formula; space group; system; functional; remark; result
diamond cubic silicon; -; indium–vacancy pair, ground-state configuration in each charge state; DFT-HSE06; -; "lowest principal elastic dipole moment at charge 0 (positive sign: defect expands the lattice) -17.1 eV; P2 (q = 0), elastic dipole tensor eigenvalue with P1 ≤ P2 ≤ P3 (positive for expansion) -5.6 eV; largest eigenvalue of the defect force-dipole tensor at charge 0 (positive when the defect expands the lattice) 0.5 eV"
monoclinic HfO2; P21/c; Al on Hf's site next to interstitial H, in its lowest form at each charge; DD-r2SCAN; not checked against measurements; "lowest principal elastic dipole moment at charge 0 (positive sign: defect expands the lattice) -11.6 eV; P2 (q = 0), elastic dipole tensor eigenvalue with P1 ≤ P2 ≤ P3 (positive for expansion) -3.8 eV; largest eigenvalue of the defect force-dipole tensor at charge 0 (positive when the defect expands the lattice) 2.2 eV"
4H-SiC; P63mc; P on Si's site next to interstitial F, in its lowest form at each charge; DD-r2SCAN; "the pair may not be bound; not checked against measurements"; "lowest principal value of the elastic dipole tensor for q = +2, EF = E_VBM (positive = expansive) 4.9 eV; P2 (principal elastic dipole components ordered P1 ≤ P2 ≤ P3, positive = expansive), q = +2, EF = E_VBM 5.3 eV; maximum eigenvalue of the elastic dipole tensor Pij for q = +2 and EF = E_VBM (positive = expansive) 22.5 eV"
2H-aluminum nitride; -; pair made of aluminum-site germanium and an interstitial hydrogen atom, ground-state configuration in each charge state; DFT-r2SCAN; "the pair may not be bound; not checked against measurements"; "lowest principal value of the elastic dipole tensor for q = +2, EF = E_VBM (positive = expansive) 1.4 eV; P2 (principal elastic dipole components ordered P1 ≤ P2 ≤ P3, positive = expansive), q = +2, EF = E_VBM 1.4 eV; maximum eigenvalue of the elastic dipole tensor Pij for q = +2 and EF = E_VBM (positive = expansive) 21.5 eV"
alpha-aluminum oxide; -; aluminum interstitial, ground-state configuration in each charge state; DFT-HSE06; not checked against measurements; "lowest principal value of the elastic dipole tensor for q = +1, EF = E_VBM (positive = expansive) 29.2 eV; P2 (principal elastic dipole components ordered P1 ≤ P2 ≤ P3, positive = expansive), q = +1, EF = E_VBM 29.2 eV; maximum eigenvalue of the elastic dipole tensor Pij for q = +1 and EF = E_VBM (positive = expansive) 44.2 eV"